Calculated properties

## O-substituted N site in an a-HfO₂ layer stack contacted by TiN(001) electrodes, 4.2 Å deep in the electrode from interface 1, site with 6 Ti nearest neighbours, areal density 8.6×10¹³ cm⁻²
r2SCAN meta-GGA results
remark: one site in one model
length of the O atom's shortest bond, to Ti: 2.18 Å
Bader charge of the O atom: -1.46 e